Si-I, substitutional Ag, charge -1, spin 1, about C3v symmetry, nucleus: Si with 4 Si at 2.32 to 2.36 Å, 3.82 Å from the atom with the most spin, mean of 3 alike
functional: HSE06
remark: the ground state is unsure; the isotropic part lacks core polarization
principal ²⁹Si hyperfine value (smallest in size): -4.59 MHz
principal ²⁹Si hyperfine value (middle in size): -4.60 MHz
principal ²⁹Si hyperfine value (largest in size): -8.01 MHz

alpha-quartz SiO2 (space group P3_221), F incorporated on the O sublattice next to a missing Si atom, charge -2, spin 1/2, about C1 symmetry, nucleus: Si with 4 O at 1.58 to 1.66 Å, 3.54 Å from the atom with the most spin
functional: HSE06
remark: HSE06, which gave the structure, may spread the hole too far; the isotropic part lacks core polarization
principal ²⁹Si hyperfine value (smallest in size): -2.11 MHz
principal ²⁹Si hyperfine value (middle in size): -2.60 MHz
principal ²⁹Si hyperfine value (largest in size): -14.9 MHz

β-Si3N4 (space group P6_3/m), As incorporated on the Si sublattice, charge -2, spin 1/2, about C1 symmetry, nucleus: Si with 4 N at 1.71 to 1.77 Å, 3.11 Å from the atom with the most spin
functional: HSE06
remark: this charge is never the stable one; the isotropic part lacks core polarization
principal ²⁹Si hyperfine value (smallest in size): -15.0 MHz
principal ²⁹Si hyperfine value (middle in size): -15.3 MHz
principal ²⁹Si hyperfine value (largest in size): -18.3 MHz

4H-SiC (space group P6_3mc), C self-interstitial next to a C self-interstitial, 4H polytype, charge +1, spin 1/2, about Cs symmetry, nucleus: Si with 4 C at 1.86 to 1.89 Å, 2.8 Å from the atom with the most spin
functional: HSE06
remark: the isotropic part lacks core polarization
principal ²⁹Si hyperfine value (smallest in size): -29.6 MHz
principal ²⁹Si hyperfine value (middle in size): -29.8 MHz
principal ²⁹Si hyperfine value (largest in size): -43.7 MHz

Si2N2O (space group Cmc2_1), missing O atom next to a missing Si atom, charge -1, spin 1/2, about C1 symmetry, nucleus: Si with 1 O at 1.63 Å and 3 N at 1.69 to 1.76 Å, 1.69 Å from the atom with the most spin
functional: HSE06
remark: the isotropic part lacks core polarization
principal ²⁹Si hyperfine value (smallest in size): 27.6 MHz
principal ²⁹Si hyperfine value (middle in size): 34.0 MHz
principal ²⁹Si hyperfine value (largest in size): 35.0 MHz

zinc-blende SiGe, missing Si atom, an ordered alloy, charge +1, spin 1/2, about C3v symmetry, nucleus: Si with 4 Ge at 2.40 to 2.41 Å, 2.41 Å from the atom with the most spin, mean of 3 alike
functional: HSE06
remark: sensitive to the k-mesh; the isotropic part lacks core polarization
principal ²⁹Si hyperfine value (smallest in size): -3.81 MHz
principal ²⁹Si hyperfine value (middle in size): -5.91 MHz
principal ²⁹Si hyperfine value (largest in size): -17.8 MHz